r2SCAN with HSE06 band edges predicts that interstitial C in Ga7AlAs8 (F-43m) (an ordered alloy, in the growth that favours it most, with chemical potentials relative to the elements of 0 eV for C) (remark: a lower state may be missing; not checked against measurements) has a defect formation energy at the valence band maximum (q = +2) of 4.49 eV, a defect formation energy at the valence band maximum (q = +1) of 4.34 eV, a defect formation energy at the valence band maximum (q = 0) of 4.62 eV, a defect formation energy at the valence band maximum (q = -1) of 5.59 eV, a defect formation energy at the valence band maximum (q = -2) of 7.31 eV and a ΔH$_{f}$ (E$_{F}$ = E$_{VBM}$ + E$_{g}$/2) of 4.62 eV.

r2SCAN predicts that niobium-doped α-Ga$_{2}$O$_{3}$ (R-3c), 6.25% Ga-site substitution, 2.6×10²¹ cm⁻³ (neutral dopants in a periodic supercell, undoped r2SCAN lattice parameters, without SOC) (remark: not checked against measurements; dopant states pin the Fermi level, so the carrier count is an estimate) has a mean energy of the 2nd-lowest spin-majority Nb d-like level in the CB above the VB edge of 4.89 eV, a bottom of the second-lowest majority-spin Nb d level in the conduction band above the valence band edge of 4.79 eV, a top of the next-to-lowest majority-spin-channel Nb d band inside the conduction band, referenced to the VBM of 4.98 eV, a filling of the second-lowest majority-spin Nb d level in the conduction band of 0.0 % and a Nb character of the second-lowest majority-spin Nb d resonance in the conduction band of 78 %.

HSE06-D3(BJ)//r2SCAN+rVV10 with a ωB97M-V cluster correction predicts that the reaction Si-H* + Zr(MeCp)2Me(OMe) → Si-Zr(MeCp)2(OMe)* + CH4 (ligand exchange on a hydrogen-ended surface) on Si(100)-(2×1), with one H on each dimer atom (1.18 nm² cell) (remark: not checked against measurements; crowded by its periodic images) has a transition-state energy above the adsorbed reactants of 1.52 eV, a barrier height measured from the separated reactants of 0.74 eV, a ΔE‡_rev (adsorbed products → TS) of 1.82 eV and an overall E$_{a}$ (max. rise from any state to a later state, incl. desorption) of 1.52 eV.

HSE06 predicts that $\mathrm{Te_{C}}$ in B$_{4}$C (tetraboron carbide) (No. 8) (substitutional site 2a, coordination number 6 with B ligands, mean bond length at the site 1.74 Å) (remark: the host's gap may be too narrow) has a transition level ε(0/2+) measured from the VBM of 2.11 eV, a transition level ε(0/2+) measured down from the CBM of 1.69 eV, a transition level ε(2−/0) measured from the VBM of 2.76 eV and a transition level ε(2−/0) measured down from the CBM of 1.05 eV.

PBEsol on HSE06 geometries gives the $\mathrm{Ge_{Zr}}$-$\mathrm{Ti_{Zr}}$ associate in monoclinic zirconium oxide (charge +1, spin 1/2, about C1 symmetry, nucleus: Ti with 7 O at 1.84 to 2.44 Å, part of the defect, 2.02 Å from the atom with the most spin) (remark: transition-metal guests' couplings missed their lab check; a lower, rearranged state exists) an isotropic part of the ⁴⁷Ti hyperfine tensor of 2.93 MHz and a ⁴⁷Ti anisotropic hyperfine coupling b (A∥ = a + 2b) of -0.14 MHz.

r2SCAN ΔSCF on r2SCAN+rVV10 geometries gives a Cl atom (bonded to Al, and to Ru of the surface; one of 2 alike) of intact adsorbed AlMeCl2 on bare Ru(0001) (coverage 0.99 per nm²) (remark: its lab check passed, but had no case like this; at best metastable, as a reacted form is lower) a Cl 2p3/2 core-level binding energy relative to E$_{F}$ (calibrated against one experimental peak) of 198.65 eV.

r2SCAN+rVV10 predicts that polar orthorhombic (Pca21) Hf0.5Zr0.5O2 with Tm on 12.5% of the cation sites and compensating vacancies on 3.12% of the O sites (stress-free, one quasi-random Hf14Zr14Tm4O62 cell) has an ECN(Tm) of 6.7, a mean bond distance of Tm to its bonded neighbours of 2.269 Å, an ECN(Hf) of 6.5, a mean bond distance of Hf to its bonded neighbours of 2.121 Å, an ECN(Zr) of 6.6 and a mean bond distance of Zr to its bonded neighbours of 2.142 Å.

HSE06 gives P_O defect in a free-standing BiOCl monolayer (remark: not checked against measurements) a formation energy when neutral (from black P and O2 gas) of 5.70 eV.

PBEsol on r2SCAN geometries gives calcium diffusion by exchange with a vacancy in TiSi (titanium monosilicide) (No. 62) (Si-site substitution plus Si vacancy, b < c < a cell convention, element-rich limits at the elemental phases or spontaneous vacancy onset, ignoring other compounds) (remark: the same calculation in r2SCAN missed its lab check; diffusion in real samples may be far faster) an E$_{a}$ for diffusion, equilibrium c$_{v}$, Ti-rich of 2.44 eV and an E$_{a}$ for diffusion, equilibrium c$_{v}$, Si-rich of 4.15 eV.

rev-vdW-DF2 predicts that Ti(N(CH3)2)2Cl2 adsorbed on Al-terminated Al3Ti(110) precovered with 17.1 H per nm² (1.4 nm² cell) (remark: this method missed its lab check on clean surfaces; the layer rearranges into a higher form than its reference, and a lower one may exist; the search may have missed a lower arrangement of the layer) has an adsorption energy E$_{ads}$ (negative = bound) of -1.33 eV and a ΔE$_{ads}$ relative to the clean surface (positive = weaker adsorption) of 0.84 eV.

rev-vdW-DF2 gives a 3-atom W cluster on monolayer WS2 (lowest form found, unreacted with the surface) (remark: the same calculation in r2SCAN+rVV10 missed its lab check; the intact adatom is only metastable; rests on an intact structure that is metastable against reacting with the surface) an average adatom–adatom binding energy per atom of the cluster, isolated-adatom reference (positive = attractive) of 2.78 eV.

r2SCAN gives Ga substituting for Al near the a-Al$_{2}$O$_{3}$/a-In$_{3}$GaZn$_{2}$O$_{8}$ interface (within a-Al$_{2}$O$_{3}$, 5.1 Å beyond interface 1, first shell of 5 O) (remark: one site in one model; shallow levels aren't counted) a stable charge state across the a-In$_{3}$GaZn$_{2}$O$_{8}$ band gap of 0.00 e.

r2SCAN gives an In atom (bonded to 5 O; 3.96 Å from the defect) at an O vacancy (charge 0; the missing O was bonded to 1 Ga and 3 Zn; nearest metals Zn at 1.2 Å, Ga at 1.9 Å, Zn at 2.3 Å, Zn at 2.6 Å and Zn at 3.6 Å) in amorphous In-Ga-Zn oxide (In:Ga:Zn = 2:1:2) (remark: such values missed their lab check, which had only other elements; a learned potential made the glass) a ¹¹⁵In quadrupolar coupling constant C_Q of -293 MHz and a quadrupolar asymmetry of 0.42.

DD-RSH-CAM predicts that $\mathrm{Nb_{Al}}$ in ordered In$_{0.25}$Al$_{0.75}$As (No. 215) (ordered alloy) (remark: less sure for a partly filled d or f shell) has a transition level ε(0/+) measured from the VBM of 0.73 eV, a transition level ε(0/+) measured down from the CBM of 1.53 eV, a transition level ε(−/0) measured from the VBM of 2.07 eV and a transition level ε(−/0) measured down from the CBM of 0.19 eV.

r2SCAN ΔSCF gives the $\mathrm{P_{Ge}}$-$\mathrm{Va_{Ge}}$ associate in alpha-quartz germanium oxide (charge -3, atom: Ge with 5 O at 1.80 to 1.90 Å and 1 Ge at 2.68 Å, 1.9 Å from the defect) (remark: such values missed their lab check) a Ge 2p binding energy shift with respect to the pristine bulk of -2.07 eV, a Ge 2p initial-state CLS vs. defect-free bulk of -1.99 eV and a ΔE$_{B}$(Ge 2p) due to final-state effects (vs. the pristine host) of -0.08 eV.

r2SCAN predicts that the 11 O atoms (those within 4 Å of the defect) at interstitial H (charge -1; as H on metal; nearest metals Ga at 1.7 Å, In at 1.9 Å, Zn at 2.8 Å, Zn at 2.9 Å and Zn at 3.2 Å) in amorphous indium gallium zinc oxide with an atomic ratio of In:Ga:Zn = 1:1:2 (remark: not checked against measurements; a learned potential made the glass; usually not the lowest form at this charge; without the cell's charged background, about 0.2 eV higher per unit of positive charge) has a mean initial-state chemical shift in O 1s binding energy with respect to the same sites in the defect-free host of -0.25 eV.

G0W0@ωB97X-D3(BJ)//ωB97X-D3(BJ) gives gaseous Al(hfac) (name: (hexafluoroacetylacetonato)aluminium) (remark: not checked against measurements) a binding energy of occupied level 8, counted from the highest, with levels of like energy grouped of 15.9 eV, a binding energy of occupied level 9, counted from the highest, with levels of like energy grouped of 16.5 eV, a binding energy of occupied level 10, counted from the highest, with levels of like energy grouped of 16.6 eV, a binding energy of occupied level 11, counted from the highest, with levels of like energy grouped of 17.4 eV, a binding energy of occupied level 12, counted from the highest, with levels of like energy grouped of 17.4 eV and a binding energy of occupied level 13, counted from the highest, with levels of like energy grouped of 17.4 eV.

RPBE//rev-vdW-DF2 gives the reaction Zr(CH3)2Cp2(g) + 2 SiHCl3(g) + 6 H2(g) → ZrSi2(s) + 6 C2H4(g) + 6 HCl(g) (remark: this method missed its lab check, putting depositions too far uphill) a reaction energy (electronic) of 4.34 eV, a Gibbs free energy change at 200 °C for gaseous reactants and products each at 1 bar of 2.12 eV, a Gibbs free energy change at 300 °C for gaseous reactants and products each at 1 bar of 1.56 eV and a Gibbs free energy change at 400 °C for gaseous reactants and products each at 1 bar of 1.02 eV.

DD-r2SCAN gives As on N's site next to Mn on Ga's site in wurtzite GaN (P63mc) (in its lowest form at each charge) (remark: not checked against measurements) a relaxation volume in charge state -1 with the Fermi level at the valence band maximum of 20.3 Å3, a charge-state -1 relaxation volume, Fermi level pinned to the conduction band edge of 14.3 Å3, a linear strain dependence of the formation energy under in-plane biaxial tension on (001), defect charge -1, Fermi level pinned at the valence band edge of -410 meV/% and a strain sensitivity of the charged-state formation energy at the VBM, q = -1, uniaxial tensile stress along [100], signed per unit tensile strain of -138 meV/%.

r2SCAN ΔSCF on r2SCAN+rVV10 geometries gives a C atom (bonded to 2 H, N and C; one of 2 alike) of intact adsorbed HNEt2 on adsorbate-free Mo(110) (surface concentration Γ = 0.89 nm⁻²) (remark: its lab check passed, but had no case like this) a C 1s core-level binding energy relative to E$_{F}$ (calibrated against one experimental peak) of 286.05 eV.

HSE06 predicts that $\mathrm{Ir_{Ti}}$ in tetragonal strontium titanium oxide (charge 0, spin 1/2, about C1 symmetry, nucleus: O with 1 Ir at 1.95 Å, 1 Ti at 2.00 Å and 3 Sr at 2.65 to 2.77 Å, 1.95 Å from the atom with the most spin) (remark: some of the distortion may be the host's own) has a ¹⁷O HFC principal value A$_{ii}$ (lowest in magnitude) of 7.70 MHz, a ¹⁷O principal hyperfine coupling constant (middle by magnitude) of 9.62 MHz, a ¹⁷O A-tensor eigenvalue of largest magnitude of -37.1 MHz and a core-polarisation term of the isotropic ¹⁷O HFCC of 12.1 MHz.

RPBE//r2SCAN+rVV10 predicts that the reaction O-H* + Ta(NMe2)5 → O-Ta(NMe2)4* + HNMe2 (first ligand exchange) on bixbyite-structure In$_{2}$O$_{3}$(111) surface hydroxylated with 3.4 bridge-bonded OH per nm² (in-plane supercell area 1.78 nm²) (remark: r2SCAN+rVV10 missed its lab check on barriers; a barrierless path may exist; charge probably enters the slab's conduction band, so it's sensitive to the k-mesh and method; the path ends above the lowest product, and the step's own rise may be far lower) has an effective energy barrier including the desorption step (largest climb from any state to any later state) of 1.24 eV.

rev-vdW-DF2 predicts that the band of the bend of CH bonded to two C and Ru (mixed with the skeletal bend at CH bonded to two C and Ru; the 6th highest in wavenumber of 6 such; 5 modes per cell) at the reacting site after the step RuCp2 → Ru(C5H5)* + C5H5* on Ir(111) with a (2×2) O adlayer at quarter-monolayer coverage in fcc hollows (1.0 nm² per periodic cell) (remark: not checked against measurements; the product may have lower forms) has an infrared band strength per cell for out-of-plane polarisation of 22 km/mol.

ωB97M-V//r2SCAN+rVV10 predicts that the reaction O-H* + Ti(NMe2)4 → O-Ti(NMe2)3* + HNMe2 (first ligand exchange) on AlN(10$\bar{1}$0) surface terminated by one OH per top-layer Al and one H per top-layer N (in-plane supercell area 0.93 nm²) (remark: not checked against measurements) has an E$_{ads}$ before reaction (negative = bound) of -1.05 eV.